First-principles data

Within ωB97M-V without VV10//ωB97X-D3(BJ), gaseous AlMe3(py) (name: trimethyl(pyridine)aluminium) (remark: not checked against measurements) is found to have an electronic contribution to the mean static polarizability of 19.4 Å^3. Within ωB97M-V without VV10//ωB97X-D3(BJ), gaseous TaCl(OMe) (name: chloro(methoxo)tantalum) (remark: not checked against measurements; a ground state's spin is unsure; spin-contaminated) is found to have an electronic contribution to the mean static polarizability of 13.1 Å^3. Within ωB97M-V without VV10//ωB97X-D3(BJ), gaseous HfCp2(OH)2 (name: bis(cyclopentadienyl)dihydroxohafnium) (remark: not checked against measurements) is found to have an electronic contribution to the mean static polarizability of 21.6 Å^3. gaseous NbF2Cl3 (name: trichlorodifluoroniobium) was studied in ωB97M-V without VV10//ωB97X-D3(BJ) (remark: not checked against measurements), where its electronic contribution to the mean static polarizability equals 13.0 Å^3. gaseous Mg(vinyl)2 (name: divinylmagnesium) was studied in ωB97M-V without VV10//ωB97X-D3(BJ) (remark: not checked against measurements), where its electronic contribution to the mean static polarizability equals 11.6 Å^3. Within ωB97M-V without VV10//ωB97X-D3(BJ), gaseous GaF3(NHMe2) (name: (dimethylamine)trifluorogallium) (remark: not checked against measurements) is found to have an electronic contribution to the mean static polarizability of 8.80 Å^3. gaseous InOI (name: iodooxoindium) was studied in ωB97M-V without VV10//ωB97X-D3(BJ) (remark: not checked against measurements), where its electronic contribution to the mean static polarizability equals 11.1 Å^3. gaseous SeH(vinyl) (name: hydrido(vinyl)selenium) was studied in ωB97M-V without VV10//ωB97X-D3(BJ) (remark: not checked against measurements), where its electronic contribution to the mean static polarizability equals 8.28 Å^3.